Calculated properties

Compound; System; Functional; Remark; ⟨M–NH₂⟩ bond length for surface NH₂ on 1 metal center [Å]; Mean Bader charge of surface μ_1-NH₂ [e]; ⟨M–NH₃⟩ bond length for surface NH₃ on 1 metal center [Å]; Mean Bader charge of surface μ_1-NH₃ [e]; Average surface M–O_3c bond length [Å]; Average q_Bader of surface O bound to 3 cations [e]
(2̄01)-oriented freestanding β-Ga₂O₃ (C2/m) film 6 cation layers thick; indexed using lattice parameters 12.2, 3.0 and 5.8 Å, 2×1 simulation cell, 2 NH₃ per 45 Å² added to each of the two surfaces; r²SCAN+rVV10; not checked against measurements; 1.92; -0.58; 2.04; 0.09; 1.90; -1.30